Relaxed structures from a DFT study of the reaction Br* + H* → HBr(g) (recombinative desorption) at the two atoms of one dimer (Ge-Br and Ge-H) on otherwise Cl-covered Ge(001)-2×1

They can include metastable forms and reference structures, such as a clean host or a free molecule. Learned potentials proposed many of the starting structures, and made any amorphous part.

A slab (BrCl14Ge112H33), relaxed in r2SCAN+rVV10 with the first 64 atoms held:
160
Lattice="16.001 0 0 0 16.001 0 0 0 25" pbc="T T F"
H 2 0.829 6
H 6 0.829 6
H 10.001 0.829 6
H 14.001 0.829 6
H 2 3.171 6
H 6 3.171 6
H 10.001 3.171 6
H 14.001 3.171 6
H 2 4.829 6
H 6 4.829 6
H 10.001 4.829 6
H 14.001 4.829 6
H 2 7.171 6
H 6 7.171 6
H 10.001 7.171 6
H 14.001 7.171 6
H 2 8.83 6
H 6 8.83 6
H 10.001 8.83 6
H 14.001 8.83 6
H 2 11.172 6
H 6 11.172 6
H 10.001 11.172 6
H 14.001 11.172 6
H 2 12.83 6
H 6 12.83 6
H 10.001 12.83 6
H 14.001 12.83 6
H 2 15.172 6
H 6 15.172 6
H 10.001 15.172 6
H 14.001 15.172 6
Ge 2 2 7
Ge 6 2 7
Ge 10.001 2 7
Ge 14.001 2 7
Ge 2 6 7
Ge 6 6 7
Ge 10.001 6 7
Ge 14.001 6 7
Ge 2 10.001 7
Ge 6 10.001 7
Ge 10.001 10.001 7
Ge 14.001 10.001 7
Ge 2 14.001 7
Ge 6 14.001 7
Ge 10.001 14.001 7
Ge 14.001 14.001 7
Ge 0 2 8.414
Ge 4 2 8.414
Ge 8.001 2 8.414
Ge 12.001 2 8.414
Ge 0 6 8.414
Ge 4 6 8.414
Ge 8.001 6 8.414
Ge 12.001 6 8.414
Ge 0 10.001 8.414
Ge 4 10.001 8.414
Ge 8.001 10.001 8.414
Ge 12.001 10.001 8.414
Ge 0 14.001 8.414
Ge 4 14.001 8.414
Ge 8.001 14.001 8.414
Ge 12.001 14.001 8.414
Ge 4.028 0 9.822
Ge 7.975 0 9.824
Ge 12.029 0 9.822
Ge 15.974 0 9.823
Ge 4.029 4.001 9.824
Ge 7.973 4 9.823
Ge 12.027 3.999 9.821
Ge 15.972 4.001 9.824
Ge 4.027 8 9.822
Ge 7.971 8.001 9.821
Ge 12.027 8 9.822
Ge 15.973 8.001 9.822
Ge 4.029 12 9.824
Ge 7.973 12.001 9.824
Ge 12.027 12.001 9.821
Ge 15.972 12 9.824
Ge 2.001 0 11.16
Ge 10.004 0 11.162
Ge 2.001 4 11.159
Ge 10.001 3.999 11.159
Ge 2 8.001 11.159
Ge 9.997 8 11.156
Ge 2.001 12.001 11.159
Ge 10.001 12.002 11.159
Ge 6.001 0 11.309
Ge 14.001 0 11.309
Ge 6.001 4.003 11.313
Ge 13.997 4.002 11.311
Ge 6 8.001 11.309
Ge 14 8 11.307
Ge 6.001 11.998 11.313
Ge 13.997 11.999 11.311
Ge 2.001 2 12.536
Ge 10.005 2.001 12.537
Ge 2.001 6.001 12.535
Ge 10 6 12.529
Ge 2.002 10.001 12.535
Ge 10 10.001 12.529
Ge 2.001 14.001 12.536
Ge 10.004 14 12.537
Ge 6.001 2 12.765
Ge 14 2 12.766
Ge 6.003 6.006 12.772
Ge 13.99 6.003 12.766
Ge 6.003 9.995 12.772
Ge 13.99 9.998 12.766
Ge 6.001 14.001 12.765
Ge 14 14.001 12.766
Ge 0.09 2 14.077
Ge 3.912 2 14.08
Ge 8.092 2.001 14.076
Ge 11.914 2.002 14.086
Ge 0.084 5.996 14.069
Ge 3.909 6.003 14.084
Ge 8.099 6.01 14.079
Ge 11.898 6.029 14.078
Ge 0.084 10.003 14.069
Ge 3.909 9.998 14.085
Ge 8.098 9.991 14.079
Ge 11.898 9.972 14.078
Ge 0.089 14 14.077
Ge 3.912 14.001 14.08
Ge 8.091 14.001 14.077
Ge 11.914 13.998 14.085
Ge 0.74 -0.001 15.333
Ge 3.261 0 15.335
Ge 8.738 0 15.334
Ge 11.26 0 15.338
Ge 0.738 4.001 15.331
Ge 3.26 4 15.335
Ge 8.741 4.002 15.328
Ge 11.262 4.017 15.321
Ge 0.724 7.999 15.32
Ge 3.245 8.001 15.341
Ge 8.777 8 15.34
Ge 0.737 11.999 15.332
Ge 3.26 12.001 15.335
Ge 8.741 11.999 15.327
Ge 11.262 11.985 15.321
Ge 11.281 8.001 15.382
H 11.8 8.001 16.82
Cl 11.993 4.069 17.349
Cl 15.939 8 17.327
Cl 11.993 11.933 17.349
Cl 8.006 12.019 17.349
Cl 3.997 0 17.356
Cl 7.998 0 17.353
Cl 11.992 0 17.361
Cl 15.999 0 17.352
Cl 0.001 4.003 17.353
Cl 3.994 4.001 17.357
Cl 8.008 3.982 17.351
Cl 3.946 8.001 17.374
Cl 0 11.998 17.353
Cl 3.993 12.003 17.357
Br 7.942 8 17.492
